Simulation summary

r2SCAN+U gives a random solid solution of Ca(VₓAl₁₋ₓ)₂O₄ (x = 0.75) in P2₁/c a mean absolute spin magnetic moment within V atomic spheres of 1.50 μB.